Computed values

CoFe [Pm-3m], under uniaxial tension along [100], all other stress components relaxed by GGA-PBEsol => separation of the neighboring cobalt atoms pulled apart most under tensile loading to 11.2% strain 3.117 angstrom, separation of the neighboring cobalt atoms pulled apart most under tensile loading to 12.5% strain 3.152 angstrom, separation of the neighboring cobalt atoms pulled apart most under tensile loading to 13.1% strain 3.170 angstrom, separation of the neighboring cobalt atoms pulled apart most under tensile loading to 13.8% strain 3.187 angstrom, separation of the neighboring cobalt atoms pulled apart most under tensile loading to 15% strain 3.222 angstrom
CoAl [Pm-3m], in shear on (110) along [1-11], other stresses relaxed by r²SCAN (remark: run without spin, though a magnetic state lies lower at the highest stress) => bond length d of the most stretched Co–Co pair at a shear strain of 17.5% 3.125 angstrom, bond length d of the most stretched Co–Co pair at a shear strain of 21% 3.193 angstrom, bond length d of the most stretched Co–Co pair at a shear strain of 24.5% 3.263 angstrom, bond length d of the most stretched Co–Co pair at a shear strain of 28% 3.333 angstrom, bond length d of the most stretched Co–Co pair at a shear strain of 31.5% 3.397 angstrom